Compound, Space group, Case, Theory, Remark, Result
gaseous PMe2(OSiMe3)⁺, -, "doublet, cation of: dimethyl(trimethylsiloxy)phosphine", ωB97X-D3(BJ), -, stockholder (Hirshfeld) charge on P 0.51 e; sum of Hirshfeld atomic charges within each CH3 ligand 0.16 e; Hirshfeld charge on the trimethylsiloxo ligand 0.18 e; Hirshfeld spin density on P 0.64; sum of Hirshfeld atomic spin populations within each CH3 ligand 0.09; Hirshfeld spin population on the trimethylsiloxo ligand 0.16
wurtzite ZnO, P63mc, "As on Zn's site, in its lowest form at each charge", HSE, not checked against measurements, (+/3+) charge transition level above the VBM 1.73 eV; pressure coefficient of ε(+3/+1) − EV -24 meV/GPa; rate of change with pressure of EC − ET for the (+3/+1) level 41 meV/GPa
bare monoclinic HfO2(-111) substrate, -, "ordered monolayer of the carboxylic acid C9H18O2 (R-COOH → RCOO* + H*, R = octyl, H* on a surface anion), Γ = 2.29 molecules nm⁻², 1/cell", r2SCAN+rVV10 on rev-vdW-DF2 geometries, not checked against measurements, energy of reaction per attached molecule starting from the unfunctionalised substrate and the gas (negative if downhill) -3.52 eV
"O_i defect in amorphous In-Ga oxide, cation ratio In:Ga = 1:5", -, "site hosting a peroxo group at defect charge 0, each O bound to two Ga (1.97, 2.01 Å for one and 1.92, 2.02 Å for the other), Fermi level at the bottom of the conduction band, with respect to 1/2 O2", HSE, "a learned potential made the glass; not checked against measurements, and a related check on crystals missed; one site in one model", E^f (q = 0) 0.98 eV; E^f (q = -2) -1.57 eV
interstitially incorporated Ga in amorphous Si4O5N2, -, "defect charge 0, ensemble average over cells", r²SCAN, a learned potential made the glass; charge or spin leaves the guest in some cells, Bader charge of Ga at the transition state of migration 0.45 e; transition-state total magnetic moment for migration 1 μ_B; nearest-neighbour distance of Ga at the migration saddle point 2.35 Å; distortion energy of the amorphous matrix at the saddle point for migration 1.35 eV
orthorhombic Hf0.5Zr0.5O2(100) slab supported on non-crystalline SiO2, -, O atom (bonded to 2 Hf at 2.03 to 2.34 Å and 1 Zr at 2.19 Å; 2.9 Å into the orthorhombic Hf0.5Zr0.5O2 from the interface) in a stack, PBEsol ΔSCF on HSE06 geometries, atoms' shifts narrowly missed their lab check; one small model of the interface; the alloy is an ordered stand-in, O 1s binding energy minus its mean value inside the orthorhombic Hf0.5Zr0.5O2 -0.38 eV; initial-state part of the O 1s shift (relative to the mean line inside the orthorhombic Hf0.5Zr0.5O2) -0.29 eV; final-state (screening) part of the O 1s shift (relative to the mean line inside the orthorhombic Hf0.5Zr0.5O2) -0.09 eV
Mg at the Σ3 (111)[1-10] STGB in bcc Mo, -, "occupying Mo lattice sites, 5.82 solutes per nm²", r2SCAN + Landauer transport, this method missed its lab check on pure metals' clean boundaries; may not be converged, solute contribution to the specific grain boundary resistance 0.825 fΩ m²; resistance-area product 1.61 fΩ m²; electron reflection coefficient R (mean) 66.1 %; Landauer conductance per unit area 0.4105 ×10¹⁵ S/m²
non-crystalline InGaZnO4 formed by cooling at 270 kelvin per picosecond, -, "O atom (bonded to 2 In and 2 Zn at 2.07 to 2.19 Å), sample 2, generated by quenching, no defect introduced", r²SCAN, such values missed their lab check; a learned potential made the glass, C_Q(¹⁷O) 3.20 MHz; asymmetry parameter of the nuclear quadrupole interaction 0.24
In2O3 in the amorphous phase, -, "O atom (neighbours In at 2.08 Å (which has 4 O), In at 2.16 Å (4 O), In at 2.31 Å (7 O), In at 2.34 Å (5 O); 2.4 Å from the defect) at an O vacancy (charge +1; the missing O was bonded to 3 In; nearest metals In at 2.0 Å, In at 2.1 Å, In at 2.5 Å, In at 3.4 Å and In at 3.7 Å)", LAK on r2SCAN geometries, a learned potential made the glass; this form is never the stable one in HSE06, s-projected atomic spin population (PAW sphere) 0.005 electrons; p-orbital spin population in the atom's PAW sphere 0.066 electrons
SiClCH3 on the silicon-terminated (021) surface of C49-phase TiSi2 (lattice parameters a < c < b), -, -, RPBE//rev-vdW-DF2, the same calculation in rev-vdW-DF2 missed its lab check, "formation energy relative to CH4(g), SiH4(g), HCl(g) and H2(g) -0.57 eV"
a-InGaO (In:Ga = 3:1), -, "O atom (bonded to 1 In and 2 Ga; 2.96 Å from the defect) at interstitial H (charge -1; as H on metal; nearest metals In at 1.8 Å, In at 1.9 Å, Ga at 3.1 Å, In at 3.2 Å and In at 3.4 Å)", HSE06 on r2SCAN geometries, such values missed their lab check; a learned potential made the glass; usually not the lowest form at this charge; includes a lasting rearrangement of the glass, C_Q(¹⁷O) 6.12 MHz
sinoite (disilicon dinitride oxide), -, "H_i, charge 0, spin 1/2, about Cs symmetry, nucleus: Si with 1 O at 1.62 Å and 3 N at 1.72 to 1.73 Å, 3.32 Å from the atom with the most spin, mean of 2 alike", r2SCAN on HSE06 geometries, this charge is never the stable one, net spin within the atom's Voronoi cell 0.000 electrons
one Fe atom on unsupported 1T-PtSe2 monolayer with one missing Pt atom, -, landing site when arriving from above, r2SCAN+rVV10, this method missed its lab check; the atom pulls one of the sheet's from its place, "vertical displacement from the sheet midplane, upward positive 0.13 Å"
"Ba-doped, O-deficient tetragonal ZrO2 (P42/nmc) with Ba on 3.12% of cation sites and compensating vacancies on 1.56% of O sites", -, "in-plane cell vectors of the polar phase's (111) plane scaled by -2% biaxial strain, own orientation of lowest energy, one special quasi-random Zr31BaO63 cell", r2SCAN+rVV10, "not checked against measurements; the tetragonal cell is distorted, and is tetragonal only on average", pseudocubic short-axis length 5.102 Å; intermediate pseudocubic lattice parameter 5.106 Å; largest of the three pseudocubic cell lengths 5.226 Å
rutile cell of 8 TiO2 formula units with 2 Ti replaced with Y and 1 O atom removed, -, "Imm2 symmetry, lowest in energy of the configurations tested, zero-stress cell, axes as in ideal rutile (a ≤ b), single domain at constant strain and 0 K", GGA-PBEsol, the same calculation in r2SCAN+rVV10 missed its lab check; undoped rutile TiO2 comes out much too soft, directionally averaged static relative permittivity εr 35.3; εs along a 30.3; static dielectric constant along b 30.3; static dielectric tensor component εcc 45.4
a-GaZnO (Ga:Zn = 2:1), -, "Ga atom (bonded to 4 O; 3.65 Å from the defect) at an O vacancy (charge 0; the missing O was bonded to 2 Ga and 1 Zn; nearest metals Ga at 1.5 Å, Ga at 1.7 Å, Zn at 2.2 Å, Ga at 3.2 Å and Ga at 3.3 Å)", LAK on r2SCAN geometries, such values missed their lab check; a learned potential made the glass, C_Q(⁷¹Ga) 17.2 MHz
amorphous TiO2 surface with an OH density of 4.1 nm⁻², -, "reaction [C2H5O]* + Ru(EtCp)2 → EtCp* + [C2H5O]Ru(EtCp) (Ru(EtCp)2 = bis(ethylcyclopentadienyl)ruthenium) at a full inhibitor layer of ethanol (bound by EtOH + OH* → C2H5O* + H2O; 4.1 per nm²), 1.46 nm² periodic slab, gas held at 10 Pa", transition-state theory on optB88-vdW//r2SCAN+rVV10, not checked against measurements; no saddle was found; one patch of a glass that a learned potential made; the products lie above the transition state; with estimated vibrations, log10 of the reaction probability at 250 °C -22.6
gaseous BCl2(NHMe), -, name: dichloro(methylamino)borane, ωB97M-V//ωB97X-D3(BJ), -, N(2p) character of the hole left by vertical ionisation 61 %; Cl(3p) character of the hole left by vertical ionisation 21 %; H(1s) character of the hole left by vertical ionisation 9 %; C(2p) character of the hole left by vertical ionisation 4 %; rms radius of the orbital vacated by ionization without geometry relaxation 1.7 Å
gas-phase ion-pair formation e⁻ + Ti(OMe) → Ti⁺ + OCH3⁻ + e⁻, -, -, B2GP-PLYP-D3(BJ)//ωB97X-D3(BJ), not checked against measurements; a ground state's spin is unsure, thermochemical threshold at 0 K 9.16 eV
the gas-phase dissociative ionization e⁻ + GeH3(vinyl) → GeH3⁺ + C2H3 + 2 e⁻, -, -, ωB97M-V//ωB97X-D3(BJ), not checked against measurements, thermochemical threshold at 0 K 11.52 eV
interstitial In atom in a-SiC:H with 42% H, -, "charge state 0, ground-state site in each structural model, averaged over models", r2SCAN+rVV10 on r2SCAN geometries, not checked against measurements; the glass is a bond-switching model, solution energy relative to bulk In 1.87 eV; solution energy referenced to the isolated In atom -0.77 eV
"TiN (100), bare", -, "reaction C2H3O2* + H2O → AcOH + OH* at a full inhibitor layer of acetic acid (bound by AcOH → C2H3O2* + ½ H2; 5.6 per nm²), slab cell with a surface area of 1.78 nm²", rev-vdW-DF2//r2SCAN+rVV10, r2SCAN+rVV10 missed its lab check on layers' densities and losses; a higher saddle may lie on the way; the saddle may be that of another motion; the top comes before the co-reactant splits, Ea from the adsorbed state 1.33 eV; transition-state energy relative to the separated reactants 0.69 eV
HfZrO4, Pc, "W on Hf's site, an ordered alloy, in its lowest form at each charge", r²SCAN, the supercell may bias an open shell's anisotropy; not checked against measurements, "gradient of formation energy against tensile biaxial strain, (001) plane, charge +1, p-type limit (EF at VBM) 71 meV/%; dE^f/dε under [100] uniaxial tension, charge state +1, EF = EV -1 meV/%"
SiH2F2(ads) → SiHF2(ads) + H(ads) on Si-terminated IrSi(011) (axes b < a < c), -, -, optB88-vdW//rev-vdW-DF2, not checked against measurements, ΔE_rxn (species adsorbed separately) -1.35 eV